Computed values

compound & space group & system & method & result \\
\hline
monoclinic SnSi5C6 & C2, monoclinic & +1.6% equibiaxial strain in (100) & DFT-r2SCAN & longest distance from C to its first shell of neighbours 2.141 Å; strain normal to the (100) plane -0.443 % \\
orthorhombic Co2C & Pnnm, orthorhombic & - & DFT-r2SCAN & longest distance from C to its first shell of neighbours 1.888 Å \\
orthorhombic Ti5Mo2C3N4 & Imm2, orthorhombic & -1.5% equibiaxial strain in (100) & DFT-PBEsol & longest distance from C to its first shell of neighbours 2.187 Å; strain normal to the (100) plane 0.964 % \\
orthorhombic Zr2TiNbC2Si2 & Pmm2, orthorhombic & -0.8% equibiaxial strain in (010) & DFT-r2SCAN & longest distance from C to its first shell of neighbours 2.407 Å; strain normal to the (010) plane 0.327 % \\
orthorhombic ordered Ge0.25Si0.75C & Pmm2, orthorhombic & external pressure of 2 GPa & r2SCAN+rVV10 & longest distance from C to its first shell of neighbours 1.683 Å; change in volume -2.514 % \\
monoclinic Si8GeCSn6 & Cm, monoclinic & uniaxially strained by +1.6% along [001] & DFT-PBE & longest distance from C to its first shell of neighbours 2.353 Å; mean transverse strain -0.535 % \\
orthorhombic Ti3CN2 & Immm, orthorhombic & - & DFT-r2SCAN & longest distance from C to its first shell of neighbours 2.131 Å \\
monoclinic PbGeCO6 & P2, monoclinic & external pressure of 2.5 GPa & DFT-PBE & longest distance from C to its first shell of neighbours 1.398 Å; change in volume -4.100 % \\
GeSiCSn & Pmn21 & - & DFT-PBEsol & longest distance from C to its first shell of neighbours 1.879 Å \\
monoclinic KLaC2O6 & Cm, monoclinic & -1.5% equibiaxial strain in (001) & DFT-PBEsol & longest distance from C to its first shell of neighbours 1.320 Å; strain normal to the (001) plane 1.470 % \\
monoclinic BaNCTeCl & P2_1/m, monoclinic & +2.4% equibiaxial strain in (100) & DFT-PBE & longest distance from C to its first shell of neighbours 1.184 Å; strain normal to the (100) plane -1.518 % \\
orthorhombic PbSi2C3 & Imm2, orthorhombic & - & DFT-PBE & longest distance from C to its first shell of neighbours 1.947 Å \\
monoclinic SiCO4 & P2_1, monoclinic & +2.4% equibiaxial strain in (010) & DFT-r2SCAN & longest distance from C to its first shell of neighbours 1.393 Å; strain normal to the (010) plane -0.407 % \\
orthorhombic GeTiCSn & Pmm2, orthorhombic & -1% equibiaxial strain in (001) & DFT-PBE & longest distance from C to its first shell of neighbours 2.163 Å; strain normal to the (001) plane 0.899 % \\
orthorhombic BC2P & P222_1, orthorhombic & uniaxially strained by -2.4% along [100] & DFT-PBE & longest distance from C to its first shell of neighbours 1.834 Å; mean transverse strain 0.452 % \\
Ta3NbTi2C6 & C2 & at 20 GPa & DFT-PBE & longest distance from C to its first shell of neighbours 2.210 Å; change in volume -5.795 % \\